We ran GLLB-SC on an isolated sheet of Al<sub>6</sub>Se<sub>5</sub>S (remark: doubtful) and found that its orientationally averaged effective hole mass (harmonic average) is 3.161 m₀.
When Ge<sub>3</sub>Si (P-4m2, No. 115) (+2% [001] uniaxial strain, lateral dimensions fixed) is calculated with GFN1-xTB (tight binding), the min. optical phonon freq. at Γ (imag. as negative) is 74.65 cm^-1.
We ran r²SCAN on Y<sub>2</sub>ZnSe<sub>4</sub> spinel and found that its calculated minimum direct band gap is 0.690 eV.
When Sn<sub>2</sub>ScCuO<sub>6</sub> (Amm2, No. 38) is calculated with TPSS (remark: doubtful: it includes the strain energy of another functional's geometry), the ΔE<sub>f</sub> is -1.63 eV per atom.
We ran PET-OMat-S (machine-learned potential) on bcc nickel (remark: doubtful: the cell is unstable against strain in DFT) and found that its elastic stiffness coefficient c<sub>11</sub> is 155.5 GPa, its elastic stiffness coefficient c<sub>12</sub> is 221.9 GPa and its elastic stiffness coefficient c<sub>44</sub> is 156.6 GPa.
When Bi<sub>2</sub>LaLi (P4/nmm, No. 129) (+1.5% [110] uniaxial strain, lateral dimensions fixed) is calculated with r²SCAN, the avg. NN distance r<sub>NN</sub> is 3.090 Å, the shortest Li–X distance (X in the first shell) is 2.895 Å and the d<sub>max</sub> from Li to its first coordination shell is 3.708 Å.
When Al<sub>4</sub>Se<sub>3</sub>S (P3m1, No. 156) (constrained to the Ga<sub>4</sub>Se<sub>3</sub>S lattice) is calculated with r²SCAN+D3(BJ), the calculated E<sub>gap</sub> is 1.35 eV.
We ran rev-vdW-DF2 on InGaAlP3 (Cm) (-0.8% biaxial strain in the (100) plane) and found that its m<sub>e</sub>* is 0.35 m₀.
We ran PET-OMAD-S (machine-learned potential) on In<sub>3</sub>Ag<sub>12</sub>Au (Pmmm, No. 47) (+0.8% strain applied along the [010] axis) and found that its average volume per atom is 17.5 Å³ per atom.
When GeTiO<sub>4</sub> (Cmmm, No. 65) is calculated with GGA-PBEsol, the ΔE<sub>f</sub> is -2.46 eV per atom.
We ran revTPSS on Cs<sub>6</sub>OBr<sub>4</sub> (R-3c, No. 167) and found that its calculated minimum direct band gap is 2.260 eV.
We ran PBE+D3(BJ) on AsSb<sub>3</sub>Se<sub>3</sub>Te<sub>3</sub> (Cm, No. 8) (6 GPa) and found that its unit cell dimension a is 14.00 Å, its length of lattice vector b is 3.925 Å, its lattice parameter c is 8.995 Å, its mass per unit volume is 7.127 g/cc, its avg. NN distance r<sub>NN</sub> is 2.698 Å and its shortest As–X distance (X in the first shell) is 2.566 Å.
When NbTa<sub>2</sub>PS<sub>10</sub> (Pmm2, No. 25) is calculated with GGA-PBE, the N(E) within ~0.4 eV of E<sub>F</sub> is 0.431 states/eV per atom.
When Sn<sub>2</sub>Ge<sub>3</sub>Se<sub>3</sub>Te<sub>2</sub> (R3m, No. 160) (+1.2% strain applied along the [010] axis) is calculated with GGA-PBE, the E<sub>strain</sub> is 0.589 meV atom⁻¹ and the σ<sub>uniaxial</sub> (tensile > 0) is 0.626 GPa.
We ran HSE06@PBE on Mo<sub>2</sub>S<sub>3</sub>Te (P3m1, No. 156) and found that its calculated E<sub>gap</sub> is 0.84 eV.
We ran GGA-PBEsol on TiHfPb<sub>2</sub>O<sub>6</sub> (Imm2, No. 44) and found that its m<sub>e</sub>* is 0.85 m₀.